DFT (PBEsol) predicts that F substituting for O in stishovite (SiO2) (space group P42/mnm) (25% F) (remark: doubtful) has a net magnetic moment of the simulation cell (spin only) of 0.200 μ_B and a largest local spin magnetic moment μ_spin of 0.052 μ_B.

DFT (LDA) predicts that LaSiGeNbO8 (space group I-4m2) has a B_0 of 200 GPa.

PBE+D3(BJ) predicts that the Vac(S)[0] defect (next to 2 Nb and 1 Sn) in SnNbVS6 (space group Cm) (27-atom supercell) has a D(E) averaged from about 0.4 eV below to about 0.4 eV above E_F of 0.459 states/eV per atom, a spin polarisation in the vicinity of the Fermi level of 17.56 %, a net magnetic moment of the simulation cell (spin only) of 2.139 μ_B and a largest local spin magnetic moment μ_spin of 0.918 μ_B.

DFT (LDA) gives a sheet of SnSiS2Te2 (space group Pm) (1 layer) a D(E) averaged from about 0.2 eV below to about 0.2 eV above E_F of 0.359 states/eV per atom.

DFT (PBEsol) predicts that the V(Rh)[0] defect in RhAl3 (space group Pm-3m) (32-atom supercell) has a D(E) averaged from about 0.4 eV below to about 0.4 eV above E_F of 0.332 states/eV per atom.

rev-vdW-DF2 gives Sn substituting for Ga (site 1 of 3) in InGa3S4 (space group P3m1) (1 in 12) (remark: doubtful: it includes the strain energy of another functional's geometry) a substitutional energy of 1.67 eV.

r2SCAN+rVV10 gives a freestanding sheet of SiSSe (space group P3m1) (layer count 2) (remark: doubtful) an E_vac − E_CBM of 5.46 eV.

DFT (PBE) predicts that the HfNbC2(110) surface (space group P4/mmm) (t_film = 4.6 Å) has a specific surface energy of 1.70 J/m2.